Simulation summary

MoFeCa2O6 [P4/mmm, No. 123]
functional: PBEsol+DMFT
highest long-lived on-site d-electron moment in the paramagnetic (PM) phase: 4.384 Bohr magnetons
highest instantaneous on-site magnetic moment of the d electrons: 4.457 Bohr magnetons